Calculated properties

Fr3CsPt2H4 in Amm2 (+3% biaxial strain in the (100) plane) was studied in r2SCAN (remark: without LO-TO splitting), where its top optical phonon equals 1957 cm⁻¹. tetragonal ordered Mg<sub>0.8</sub>Zn<sub>0.2</sub>Se in I-4m2, no. 119 was studied in PET-OMat-S (machine-learned potential) (remark: without LO-TO splitting), where its top optical phonon equals 329 cm⁻¹. Mg2GaSi in Amm2 (-1.5% uniaxial strain along [100]) was studied in r2SCAN (remark: without LO-TO splitting), where its top optical phonon equals 348 cm⁻¹. D022 TiAl3 in I4/mmm was studied in PBEsol (remark: without LO-TO splitting), where its top optical phonon equals 349 cm⁻¹. tetragonal BaCaMg in I4mm, no. 107 (biaxial ε<sub>∥</sub> = +1%, (110) plane) was studied in PBEsol (remark: without LO-TO splitting), where its top optical phonon equals 182 cm⁻¹. orthorhombic hafnium germanate (HfGeO<sub>4</sub>) in Cmmm, no. 65 was studied in LDA (remark: without LO-TO splitting), where its top optical phonon equals 817 cm⁻¹. Within PBEsol, Ba3SrAu2O4I2 in Cm (remark: without LO-TO splitting) is found to have a top optical phonon of 586 cm⁻¹. Within PBEsol, MgZn3Se3Te in P3m1 (+1% biaxial strain in the (11-20) plane, other dimensions held) (remark: without LO-TO splitting) is found to have a top optical phonon of 293 cm⁻¹. Within PBEsol, RuPb in Pm-3m (on the lattice of RuSn) (remark: without LO-TO splitting) is found to have a top optical phonon of 178 cm⁻¹. tetragonal HfTiZn in P4/nmm, no. 129 was studied in r2SCAN (remark: without LO-TO splitting), where its top optical phonon equals 286 cm⁻¹. Eu2Cu2SiGe in P-6m2 was studied in r2SCAN (remark: without LO-TO splitting), where its top optical phonon equals 293 cm⁻¹. TaRh2In in Fm-3m was studied in PBEsol (remark: without LO-TO splitting), where its top optical phonon equals 185 cm⁻¹. orthorhombic V<sub>2</sub>CoSi<sub>2</sub> in Immm, no. 71 was studied in PBEsol (remark: without LO-TO splitting), where its top optical phonon equals 554 cm⁻¹. tetragonal CaLa<sub>2</sub>Li<sub>3</sub> in P4/mmm, no. 123 was studied in PBEsol (remark: without LO-TO splitting), where its top optical phonon equals 300 cm⁻¹. Within PBEsol, rhombohedral In<sub>2</sub>Al<sub>2</sub>As<sub>3</sub>Sb in R3m, no. 160 (uniaxial [1-100] strain of +2%) (remark: without LO-TO splitting) is found to have a top optical phonon of 344 cm⁻¹. hexagonal SrAgBi in P6<sub>3</sub>mc, no. 186 was studied in PBEsol (remark: without LO-TO splitting), where its top optical phonon equals 141 cm⁻¹. Within PBEsol, tetragonal AuCu<sub>2</sub>Zn in I-4m2, no. 119 (remark: without LO-TO splitting) is found to have a top optical phonon of 206 cm⁻¹. Within PBEsol, monoclinic Fe<sub>2</sub>Co<sub>3</sub>Ni in C2/m, no. 12 (remark: without LO-TO splitting) is found to have a top optical phonon of 294 cm⁻¹. Within PBEsol, MgCd2HgS4 in P3m1 (remark: without LO-TO splitting) is found to have a top optical phonon of 350 cm⁻¹. orthorhombic LaBiAl<sub>2</sub>O<sub>6</sub> in Imm2, no. 44 (uniaxial [100] strain of +3%) was studied in HSE06 (remark: without LO-TO splitting), where its top optical phonon equals 761 cm⁻¹. monoclinic C<sub>3</sub>IN in P2<sub>1</sub>/m, no. 11 (under 6 GPa pressure) was studied in HSE06+D3 (remark: without LO-TO splitting), where its top optical phonon equals 2389 cm⁻¹. tetragonal AgCuZnSiSe<sub>4</sub> in I-4, no. 82 (biaxial ε<sub>∥</sub> = +0.5%, (100) plane) was studied in r2SCAN (remark: without LO-TO splitting), where its top optical phonon equals 399 cm⁻¹. rhombohedral V<sub>5</sub>Mo<sub>2</sub> in R-3m, no. 166 was studied in PET-OMat-S (machine-learned potential) (remark: without LO-TO splitting), where its top optical phonon equals 264 cm⁻¹. trigonal WTiC<sub>2</sub> in P31m, no. 157 was studied in PBEsol (remark: without LO-TO splitting), where its top optical phonon equals 816 cm⁻¹.